First-principles data

(101) surface of α-cristobalite SiO$_{2}$ with 4.9 Q³ silanols per nm², reaction O-GaEt(OH)* + H2O → O-Ga(OH)2* + C2H6 (co-reactant's ligand exchange; following O-H* + GaEt3 → O-GaEt2* + C2H6 and then O-GaEt2* + H2O → O-GaEt(OH)* + C2H6; the grafted Ga is bonded to one O and one OH of the surface), A$_{cell}$ = 1.63 nm² by HSE06-D3(BJ)//r²SCAN+rVV10 with a ωB97M-V cluster correction (remark: r2SCAN+rVV10 missed its lab check on barriers; a higher saddle may lie on the way) => transition-state energy above the adsorbed reactants 2.10 eV, energy of the activated complex with the isolated reactants taken as zero 1.12 eV, backward barrier from an intermediate 2.01 eV
Ge(111), with one Br on each top Ge atom, etch step (*Ge)3GeBr + H2O(g) + H2O(g) → (*Ge)3Ge(OH) + HBr(g) + H2O(g) (H2O replacing Br, with a second H2O as the proton's relay), 1.25 nm² cell by r²SCAN+rVV10 (remark: this method missed its lab check on barriers; a higher saddle may lie on the way) => ΔE‡ relative to the adsorbed state 1.23 eV, relative energy of the transition state, with the separated reactants as zero 0.69 eV, E$_{TS}$ − E$_{products}$(ads) 0.86 eV
otherwise adsorbate-free Si(001)-(2×1) slab containing rebonded SB steps, reaction SiCl3* → SiCl2* + Cl* (decomposition of an adsorbed fragment; the group's Cl moves to a surface Si atom that is two bonds from its site, and its Si atom bonds to a surface Si atom that is bonded to its site) at two neighbouring rebonded atoms at a step's foot (Si-SiCl3 and Si-Cl), in-plane supercell area 4.73 nm² by rev-vdW-DF2//r²SCAN+rVV10 (remark: r2SCAN+rVV10 missed its lab check on barriers; a bare dimer is flat rather than buckled in some state; its electronic state is in doubt; the steps were kept buckled, though a level form with spins is lower in some methods) => E$_{a}$ 0.58 eV, reverse barrier 1.14 eV